ZB InP
functional: HSE06, on the structure from B3LYP, of the electrons alone, at long wavelengths
HSE06 refractive index: 3.087
birefringence Δn calculated with HSE06: 0.000
experiment: refractive index 3.4 (zincblende, 298 K, near band gap energy)

In₂GaP₃ [I4̄m2, #119]
functional: DFT-r2SCAN
mass density: 4.56 g/cc
energy above the convex hull of competing phases: 26 meV/atom
cohesive energy of the solid: 3.37 eV/atom

Hf₂TiN₃ [I4/mmm, #139]
functional: r2SCAN+DMFT at 600 K with no U on the anions
DMFT optical spectral weight below 0.5 eV relative to band theory: 92 %
T_vis of a 10 nm metal film from DMFT: 48 %
flat-surface solar absorptivity calculated by DMFT: 25.2 %
α_DMFT(λ = 5000 nm): 66.1 per μm
R(5000 nm) from DMFT: 96 %
paramagnetic gap from the DMFT optics calculation: 0.0 eV

Y2PtSi [Amm2]
functional: DFT-r2SCAN
net magnetic moment μ: 0.0 μB per atom

LaNi₂P₂ [P4/nmm, #129]
functional: DFT-r2SCAN
net magnetic moment μ: 0.0 μB per atom

BaCa2MgSi2O8 [P-3]
functional: DFT-HSE06
formation energy per atom: -3.1 eV/atom

RbLa₂Mn₂O₇ [I4/mmm, #139]
functional: r2SCAN+U
rigidity modulus: 72 GPa
Young's modulus (Y): 186 GPa

olivine-type Ca₂GeS₄
functional: an optimally tuned hybrid (PBE-based)
tuned short-range Fock exchange fraction α: 34.6 %
mean-square spread of the Wannier orbital chosen for optimal tuning: 2.01 Å²

SrZnSnSe₄ [Ama2, #40], (110) slab
functional: r2SCAN+rVV10
E_vac − E_VBM: 6.2 eV

alpha-Bi₂Ti₄O₁₁
functional: r2SCANh
calculated E_g (direct): 3.73 eV
calculated band gap with SOC: 3.39 eV
mass density: 6.29 g/cc
energy above the convex hull of competing phases: -6 meV/atom
experiment: optical gap 3.24 eV (monoclinic, powder, UV-Vis diffuse reflectance), density 6.1 g/cm³ (single crystal, pycnometric)

Ca3WO6 [P21/c], (11-3) surface
functional: r2SCAN+rVV10
surface energy σ: 1.4 J m-2

P₄O₇S [P1̄, #2], (11̄0) slab
functional: r2SCAN+rVV10
surface energy σ: 0.1 J m-2

Zr₂AlN MAX phase
functional: DFT-r2SCAN
formation energy per atom: -1.2 eV/atom

ScHf₂Sn [P4/mmm, #123], (111) slab
functional: DFT-r2SCAN
surface energy σ: 1.4 J m-2

Sr₂Mg₁₆In [R3m, #160], (022̄1) slab
functional: DFT-r2SCAN
surface energy σ: 0.8 J m-2

Sn₂Te₅ [C2/m, #12]
functional: DFT-HSE06
calculated band-gap energy: 0.0 eV

AuSbTe [C2/c, #15]
functional: r2SCAN+rVV10
formation energy per atom: -0.1 eV/atom

BaPd2O4 [I41/a]
functional: DFT-r2SCAN
largest local moment: 0.44 μ_B
J_s: 0.23 T
magnitude of the spin polarisation of the Fermi-level density of states: 91 %
energy of the lowest non-ferromagnetic order relative to the ferromagnetic state: 8 meV per magnetic atom

Ti₂VO₅ [C2/c, #15]
functional: Slack's formula on r2SCAN+U's elastic constants
κ_L (Slack, 300 K): 9.3 W/m-K

HgB4O7 [Pmn21]
functional: DFT-HSE06
calculated band-gap energy: 3.6 eV

PtIn₆Ge₂O₉ [Fm3̄m, #225]
functional: Kwant, on bands from HSE06 with spin-orbit coupling
remark: or more, for an indirect gap, without phonons
zero-bias tunneling resistance: 5 log₁₀ of Ω cm²

Sc₄GeTe₃ [P2/c, #13], (101̄) slab
functional: DFT-r2SCAN
surface energy σ: 0.5 J m-2

pyrochlore Y2Ge2O7 [Fd-3m], (211) surface
functional: DFT-r2SCAN
surface energy σ: 1.5 J m-2

Ag₂SiSe₃ [P2₁/c, #14], (001) slab
functional: DFT-r2SCAN
E_vac − E_VBM: 5.4 eV

Na₆FeO₄ [Cmc2₁, #36]
functional: r2SCAN+U
formation energy per atom: -1.4 eV/atom

Sc₂BiSe [R3̄m, #166]
functional: Meep, on r2SCAN+rVV10
WGP extinction ratio at 193 nm: 19.8 dB
wire-grid polarizer transmittance at 193 nm: 27 %

Li₂Ca₂Ta₃O₁₀ [I4/mmm, #139], (103) slab
functional: DFT-r2SCAN
surface energy σ: 1.0 J m-2

Cu2ZnSiS4 [Pmn21]
functional: ensemble Monte Carlo (on r2SCAN's valleys corrected by HSE06)
drop in electron drift velocity from its peak to its value at twice the peak field: 11 %
electron v_d,max: 1.43 10⁷ cm/s
field E at which electron v_d reaches 90% of v_max: 33 kV/cm
μ_e along the field (Monte Carlo): 610 cm2/V·s
ensemble-averaged electron energy at a field strength of 100 kV/cm: 0.304 eV
mean electron velocity over the first 50 nm of travel (E = 100 kV/cm): 1.95 10⁷ cm/s

KNa₂Sb [Fm3̄m, #225]
functional: r2SCAN+rVV10
K_0: 22 GPa

cubic Laves phase HfMo₂
functional: r2SCAN, from the Fermi surface
mean free-carrier plasma frequency ω_pl: 5.13 eV

Hf₆NiSb₂ [P6̄2m, #189]
functional: DFT-r2SCAN
mass density: 12.41 g/cc
energy above the convex hull of competing phases: -68 meV/atom
cohesive energy of the solid: 5.92 eV/atom
electronic density of states at the Fermi level N(E_F): 0.54 per eV per atom

YTa₂N₄ [Pnma, #62]
functional: DFT-r2SCAN
rigidity modulus: 142 GPa
Young's modulus (Y): 356 GPa